First-principles data

La3RuSn (P2_1/m), (010) face, slab thickness = 7.2 Å by vdW-DF-C09 -> theoretical energy band gap 0.0 eV
Sc3Mn2CuPb3 (Amm2) by N12 -> theoretical energy band gap 0.0 eV
HfPt3S8 (C2/m), nanosheet, thickness 1 layer by HSE06+D3 -> theoretical energy band gap 2.0 eV
HfTiSSe3 (C2/m), nanosheet, thickness 1 layer by HSE06+D3 -> theoretical energy band gap 0.6 eV
CuPbAsO4 (P-1) by HSE06 -> theoretical energy band gap 3.3 eV
CsAsH (C2/m) by MS0 -> theoretical energy band gap 1.1 eV
RhAsP (P2_1), (100) face, slab thickness = 16.2 Å by TASK -> theoretical energy band gap 0.2 eV
Hf2TeSe (Pc) by N12-SX -> theoretical energy band gap 0.0 eV
Sn5STe4 (R-3m), (11-20) face, slab thickness = 6.6 Å by LDA -> theoretical energy band gap 0.2 eV
MgAu2Bi (P4/mmm), (110) face, slab thickness = 7.3 Å by HSE06 -> theoretical energy band gap 0.0 eV
Sc5AsSe5 (C2/m), (010) face, slab thickness = 8.1 Å by HSE06 -> theoretical energy band gap 0.0 eV
LaZn3Si (I4mm), (100) face, slab thickness = 4.2 Å by vdW-DF2 -> theoretical energy band gap 0.0 eV
Co2Pd2Ni5 (C2/m), (100) face, slab thickness = 5.1 Å by HSE06 -> theoretical energy band gap 0.0 eV
Ba2MgAl2As4 (C2/m), (010) face, slab thickness = 4.0 Å by SCAN+rVV10 -> theoretical energy band gap 1.5 eV
TiMo3 (Immm), (010) surface, 8.8 Å film by r²SCAN -> theoretical energy band gap 0.0 eV
Co2Sb3 (R-3c) by HISS -> theoretical energy band gap 0.0 eV
Ti3Pd3GeSi2 (Imm2) by PBEsol -> theoretical energy band gap 0.8 eV
MgZr2Pt (P4mm), (110) face, slab thickness = 9.4 Å by r²SCAN+SOC -> theoretical energy band gap 0.0 eV
Mg3HfPd4 (P4/mmm), (110) face, slab thickness = 4.6 Å by r²SCAN -> theoretical energy band gap 0.0 eV
Zr2PtSi2Ge (Pmn2_1), (100) face, slab thickness = 4.0 Å by r²SCAN -> theoretical energy band gap 0.0 eV
FePt2Ni8, (100) film, about 12 Å thick (on the ordered crystal's own axes), with Mn for the outermost Pt by HSE06 -> theoretical energy band gap 0.0 eV
Au4In2Sb (R-3m), (11-20) face, slab thickness = 3.6 Å by HSE12 -> theoretical energy band gap 0.0 eV
GdAu2Si2 (I4/mmm), (100) face, slab thickness = 6.3 Å by HSE12s -> theoretical energy band gap 0.0 eV
In3AsSb2 (C2/m), (100) face, slab thickness = 9.1 Å by HSE06 -> theoretical energy band gap 0.0 eV